First-principles data

orthorhombic titanium disilicide in Cmcm, interstitial Ti, displacing one Si atom from its lattice site / r2SCAN (remark: another form may be the real one) / relaxation volume (216-site supercell) 25.8 Å³ / distance from the defect atom to the nearest Si atom 2.43 Å
OH-terminated amorphous SiO2 (4.1 OH nm⁻²), band of the bend of OH bonded to Si (mixed with the Si-O stretch of OH bonded to Si; motion of the slab's own bonds; the lower in wavenumber of 2 such; one mode per cell) at the reacting site before the step O-H* + Si2Cl6 → O-Si(SiCl3)Cl2* + HCl (SiCl3 = trichlorosilyl), cell area 1.5 nm² / rev-vdW-DF2 (remark: such values missed their lab check in r2SCAN+rVV10; one small patch, and a learned potential made the glass; less sure, as it couples to atoms that were held) / harmonic wavenumber 817 cm-1
gaseous SiBr3CH3 / PBE0-D3(BJ) / C-H distance 1.09 Å / Si-C distance 1.84 Å / Si-Br distance 2.21 Å
Ir single atom on a free-standing 1H-TaS2 monolayer with a single O-for-S substitution in the top S layer / r2SCAN+rVV10 on rev-vdW-DF2 geometries (remark: not checked against measurements; noisy, as this method makes the sheet falsely magnetic) / barrier to pass through the sheet from its deepest site 3.46 eV
amorphous indium gallium oxide with an atomic In:Ga ratio of 3:1, O atom (bonded to 2 In and 1 Ga at 1.82 to 2.15 Å), defect-free, melt-quenched sample 3 / r2SCAN (remark: such values missed their lab check; a learned potential made the glass) / quadrupole coupling C_Q of ¹⁷O 5.45 MHz / field-gradient asymmetry η 0.06
monoclinic hafnium(IV) oxide, O vacancy neighboring Hf-site Nb, at the O site with 4 Hf neighbors (average distance 2.20 Å), spin moment 2 μB in the -1 charge state and 1 μB in the -2 charge state / HISS (remark: this method missed its lab check) / transition level above valence band (-1/-2) 6.23 eV / transition level below conduction band (-1/-2) 0.34 eV
the reaction AlH(CH3)I* → AlHI* + CH3* on Al-terminated Al3Ta(110) / rev-vdW-DF2 (remark: this method missed its lab check; the saddle has no imaginary mode on a rigid slab) / activation barrier from the adsorbed reactant 0.86 eV / energy of the transition state relative to the gas-phase reactant -1.28 eV
Ru in place of one Co atom 0.2 Å below the Al/Co-terminated CoAl(110) surface / BEEF-vdW on rescaled rev-vdW-DF2 geometries (remark: the same calculation in rev-vdW-DF2 missed its lab check on pure metals; run without spin, though it may be magnetic) / substitution energy (Ru taken from solid Ru, Co returned to ferromagnetic solid Co) -0.17 eV / segregation energy (from the like site 4.1 Å deep, negative if this site is favored) -0.01 eV
gas-phase dissociative ionization e⁻ + SiH2(OiPr) → SiH(OiPr)⁺ + H + 2 e⁻ / PBE0-D3(BJ)//ωB97X-D3(BJ) (remark: not checked against measurements) / thermochemical threshold energy at 0 K 10.42 eV
cubic hafnium(III) nitride in Fm-3m, Ti in solid solution, chemical potentials bounded by the elemental phases or spontaneous vacancy formation, competing compounds not considered / RPBE on r2SCAN geometries (remark: the same calculation in r2SCAN missed its lab check) / equilibrium activation energy of diffusion by Hf vacancies, from its most stable site (Hf-rich) 4.58 eV / equilibrium activation energy of diffusion by Hf vacancies, from its most stable site (N-rich) 3.82 eV
N dangling bond with three Ga back bonds close to the interface of HfO<sub>2</sub> on (0001) GaN, 1.1 Å into the GaN from interface 2, the N face, (000-1), of GaN against HfO2, total charge 0, reaction: N• + H2 → N-H + H / RPBE + transition-state theory with a kT/h prefactor (remark: one path at one site in one model; the released atom ends up bonded, not free; no saddle lies above both ends; not checked against measurements) / log10 of the zero-point-corrected reverse rate per second (at 125 °C) 2.7 / log10 of the zero-point-corrected reverse rate per second (at 400 °C) 7.1
Pca2_1 Hf0.5Zr0.5O2 (001) slab in vacuum (6 cation layers), [001] polar axis, alternating Hf/Zr cation planes, OH⁻ adsorption on the positive face and H⁺ adsorption on the negative face, 3 of each per 53 Å² (1×2) cell / HSE06 on r2SCAN+rVV10 geometries (remark: this method missed its lab check; sensitive to the arrangement of H; the k-mesh can miss a band edge) / ionisation energy (from the bulk band edge, polarization's positive face) 8.13 eV / ionisation energy (from the bulk band edge, polarization's negative face) 7.41 eV
amorphous indium gallium oxide with an atomic In:Ga ratio of 1:5, O atom (bonded to 1 In and 2 Ga; 3.33 Å from the defect) at an O vacancy (charge 0; the missing O was bonded to 1 In and 2 Ga; nearest metals In at 1.5 Å, Ga at 1.8 Å, Ga at 2.5 Å, Ga at 3.4 Å and Ga at 3.7 Å) / LAK on r2SCAN geometries (remark: such values missed their lab check; a learned potential made the glass) / quadrupole coupling C_Q of ¹⁷O 5.04 MHz
hexagonal LuRh3B2 in P6/mmm / r2SCAN (remark: not checked against measurements) / Fermi surface area summed over both spins 24.3 Å⁻² / mean Fermi velocity 6.29 ×10⁵ m/s / density of states at the Fermi level 0.346 states/(eV atom)
abstraction reaction SiH3N(CH3)2 + OH → SiH2N(CH3)2 + H2O in the gas phase / ωB97M-V//ωB97X-D3(BJ) / reaction enthalpy at 298 K -114.8 kJ/mol / Gibbs energy of reaction at 100 °C and 1 bar -117.0 kJ/mol / Gibbs energy of reaction at 200 °C and 1 bar -117.7 kJ/mol / Gibbs energy of reaction at 300 °C and 1 bar -118.3 kJ/mol / Gibbs energy of reaction at 400 °C and 1 bar -118.9 kJ/mol
CH4* → CH3* + H* on Rh(111) / r2SCAN+rVV10//rev-vdW-DF2 (remark: the same calculation in rev-vdW-DF2 missed its lab check; the slab's lower magnetic state isn't used) / activation barrier from the adsorbed reactant 0.58 eV / energy of the transition state relative to the gas-phase reactant 0.37 eV
a-SiCN:H (39 at.% H, Si36N22C28H54), reaction Si-H + HF → Si-F + H2 of one molecule with one Si-H bond, lowest of all such bonds tested / r2SCAN on r2SCAN+rVV10 geometries (remark: barely checked against measurements; the glass is a bond-switching model; probably about 0.2 eV too low, to judge by coupled cluster on molecules) / transition-state energy (relative to the free gas and the empty glass) 0.66 eV
Cl at the coincidence interface of Rh(111) with N-terminated WC-type TaN(0001), one solute atom per 1.00 nm², matched at 16:13 surface cells, rotated by 13.9°, TaN strained by 1.5% and 1.5% / PBEsol (remark: the same calculation in r2SCAN missed its lab check; an idealized interface, with no sites tried inside the TaN; the fracture surfaces are metastable) / Rice-Wang change in the work of separation per solute atom (negative if embrittling) (solute on the Rh fracture surface) -3.34 eV
cleavage of hydrogen from surface-bound TiH(CH3)Cl2, with Ti(CH3)Cl2 and H both staying adsorbed, on Al3Ti(110) terminated by aluminum / harmonic transition-state theory on r2SCAN+rVV10//rev-vdW-DF2 (remark: the same calculation in rev-vdW-DF2 missed its lab check on barriers) / log10 of the forward rate constant in s⁻¹ (200 °C) 5.2 / log10 of the forward rate constant in s⁻¹ (300 °C) 6.7 / log10 of the forward rate constant in s⁻¹ (400 °C) 7.8
3 H added to a Ga vacancy near the interface of a-Al2O3 deposited on a-InGaZnO4, 0.4 Å into the a-InGaZnO4 from interface 1 / HSE06 (remark: one site in one model) / net spin moment (charge state 0) 0.00 μB
the gas-phase dissociative electron attachment e⁻ + GeFCl2 → GeCl2⁻ + F / r2SCAN-D4//ωB97X-D3(BJ) (remark: not checked against measurements) / thermochemical threshold energy at 0 K 1.82 eV
the aqueous cleavage of the Si-O bond of Si(OH)3-OZr(OH)3 (a cluster model of a silicate of Zr) by acid hydrolysis with H3O⁺, 3 further explicit waters, etchant at 1 mol/L, associative path / PBE0-D3(BJ)/SMD//B3LYP-D4 (remark: this method missed its lab check; the change with temperature is unreliable; the metal has fewer neighbors than in many solids, so may react far more easily than its film; the metal may hold too few waters; forms with a further bridge, which can be much lower, were left out) / log10 of the Eyring rate per bond in s⁻¹ (80 °C, 1 mol/L of etchant) 1.1 / log10 of the Eyring rate per bond in s⁻¹ (160 °C, 1 mol/L of etchant) 3.1
Sn_i in amorphous AlN, Fermi level at the middle of the band gap / HSE06 on r2SCAN geometries (remark: not checked against measurements; a learned potential made the glass) / most stable charge state 1 e
aqueous conversion of [Ce(H2O)9]⁴⁺ (tricapped trigonal prismatic, singlet) to [Ce(H2O)8]⁴⁺ (square antiprismatic, singlet), equation balanced using liquid H2O / ωB97M-V/SMD//B3LYP-D4 with 12 explicit outer waters and a learned potential's vibrations (remark: not checked against measurements; unsure by about 10 kJ/mol) / standard Gibbs energy change at 25 °C 7.0 kJ/mol
reaction Ru(dmbd)(CO)3(g) + 15/2 O2(g) → Ru(s) + 9 CO2(g) + 5 H2(g), dmbd: 2,3-dimethylbutadiene / r2SCAN+rVV10//rev-vdW-DF2 (remark: this method missed its lab check, putting depositions too far uphill) / electronic reaction energy -28.99 eV / reaction free energy with each gas at 1 bar (200 °C) -32.47 eV / reaction free energy with each gas at 1 bar (300 °C) -33.05 eV / reaction free energy with each gas at 1 bar (400 °C) -33.64 eV
amorphous multicomponent oxide with In, Ga and Zn cations in a mole ratio of 1:3:2, O atom (neighbours Ga at 1.90 Å (which has 4 O), Ga at 2.04 Å (5 O), Zn at 2.05 Å (4 O); 2.38 Å from the defect) at an O vacancy (charge +2; the missing O was bonded to 2 In, 1 Ga and 1 Zn; nearest metals In at 2.1 Å, Ga at 2.2 Å, Zn at 2.5 Å, Zn at 3.6 Å and In at 3.6 Å) / r2SCAN (remark: not checked against measurements; a learned potential made the glass; without the cell's charged background, about 0.2 eV higher per unit of positive charge; with the core hole its sign may differ) / initial-state O 1s binding-energy shift (relative to its element's mean in the defect-free film) 0.34 eV / initial-state O 1s binding-energy shift (relative to the same atom without the defect) 0.66 eV
N occupying the oxygen site in amorphous 5:1:3 In-Ga-Zn oxide, Fermi level at E_c, reference states 1/2 N2 and 1/2 O2, first shell of the O site before defect formation: Zn 1.99 Å, In 2.08 Å, Zn 2.12 Å, In 2.19 Å / DD-PBE0 (remark: a learned potential made the glass; not checked against measurements, and a related check on crystals missed; a single hole may be bound too weakly; one site in one model; may include the glass's own relaxation) / formation energy (charge 0) 4.57 eV
aqueous-phase [Ga(C4H4O5)(H2O)3]+, octahedral, singlet, ligand bound by 1 alcohol OH and 2 carboxyl O, protonated at coordinated alcohol O; ligand, in any protonation state: L-malate / B3LYP-D4/C-PCM with no outer waters / shortest bond length from Ga to the ligand's carboxyl O 1.931 Å / longest bond length from Ga to the ligand's carboxyl O 1.946 Å / bond length from Ga to the ligand's alcohol OH 2.056 Å / shortest bond length from Ga to water 1.998 Å / longest bond length from Ga to water 2.021 Å
gas-phase dissociative electron attachment e⁻ + Ru(CO)4(SMe2) → Ru(CO)4⁻ + Me2S / B2GP-PLYP-D3(BJ)//ωB97X-D3(BJ) (remark: not checked against measurements) / thermochemical threshold energy at 0 K -0.70 eV
clean Cu(111), reaction Hf(NMe2)4 → C8H23HfN4* + H* (by C-H scission; Hf(NMe2)4 = tetrakis(dimethylamido)hafnium) at a full inhibitor layer of pyrrole (bound by pyrrole → C4H4N* + ½ H2; 4.0 per nm²), in-plane cell area 1.48 nm², pressure of the gas 10 Pa / transition-state theory on rev-vdW-DF2//r2SCAN+rVV10 (remark: not checked against measurements; assumes that the H is carried off; the inhibitors move aside, over an unknown barrier; with estimated vibrations) / log10 of the net rate per site in s⁻¹, ignoring competing reactions (150 °C) -8.9 / log10 of the net rate per site in s⁻¹, ignoring competing reactions (250 °C) -8.2 / log10 of the net rate per site in s⁻¹, ignoring competing reactions (350 °C) -7.8
an isolated pair of neutral Be and Na atoms, lowest electronic state found, relative to the separate atoms / scalar-relativistic PBE0 (remark: not checked against measurements) / interaction energy (0.05 Å apart) 9150.9 eV / interaction energy (0.07 Å apart) 5874.5 eV / interaction energy (0.1 Å apart) 3533.4 eV / interaction energy (0.125 Å apart) 2494.8 eV / interaction energy (0.15 Å apart) 1837.0 eV / interaction energy (0.2 Å apart) 1088.6 eV
the second intermediate in the aqueous cleavage of the Y-O bond of YCl2(H2O)-OY(OH)2(H2O) (a cluster model of Y2O3) by HF, 3 further explicit waters, etchant at 1 mol/L, a path on which the metal first binds the new group; at this point: with the bond whole and a new group other than water on the metal / B3LYP-D4/C-PCM / Y-O distance (bond to the leaving group) 2.583 Å / Y-F distance (new bond) 2.159 Å / angle between the new bond and the bond to the leaving group 76 degrees